Calculated properties

Compound, Symmetry, System, experiment, Theory, Result
monoclinic IKO2Tl4, P21/m, -, -, r2SCAN+rVV10, density 7.97 g/cm³; cohesive energy 3.04 eV/atom
rhombohedral InO3Ti, R-3, non-spin-polarized, -, r2SCAN+U, density 3.75 g/cm³
LiAuI2, P3221, -, -, r2SCAN+rVV10, density 5.91 g/cm³
hexagonal CuGdSn, P63mc, -, -, DFT-r2SCAN, density 8.56 g/cm³; energy above competing phases 6 meV/atom; cohesive energy 4.36 eV/atom; states at Fermi level 0.11 per eV per atom
monoclinic CoLi3Ni2O6, C2/m, -, -, r2SCAN+U, density 4.83 g/cm³; energy above competing phases 39 meV/atom; states at Fermi level 0.22 per eV per atom
HfWN, P4/nmm, -, -, DFT-r2SCAN, density 15.75 g/cm³; cohesive energy 7.58 eV/atom; states at Fermi level 0.42 per eV per atom
trigonal Ba3O9W2, P-3m1, -, -, DFT-r2SCAN, density 7.29 g/cm³; energy above competing phases 51 meV/atom; cohesive energy 6.27 eV/atom
LaLu3TeSe5, P1, -, -, optB86b-vdW, density 6.83 g/cm³; energy above competing phases 66 meV/atom
trigonal Pd4SbTe7, P3m1, -, -, vdW-DF-cx, density 8.28 g/cm³; energy above competing phases 11 meV/atom; states at Fermi level 0.34 per eV per atom
monoclinic Ga2Se2Te, Cc, non-spin-polarized, -, DFT-PBE, density 5.03 g/cm³; cohesive energy 3.06 eV/atom
orthorhombic AgK2S4V, Fddd, -, -, r2SCAN+rVV10, density 2.99 g/cm³; cohesive energy 3.89 eV/atom
NaV2O5, Pmmn, -, "NaV2O5 (α', Pmn21): density 3.47 g/cm³ (X-ray density from lattice constants)", r2SCAN+U, density 3.50 g/cm³; energy above competing phases -4 meV/atom